Simulation summary

vdW-DF2 run on Hf(NEtMe)4 adsorbed on TiN(111), with a full layer of O in the places of the next N, not dissociated, surface concentration 0.68E14 cm-2 (remark: an idealized termination; a bond of the surface opens) finished: shortest bond from adsorbate N to surface Ti = 2.11 Å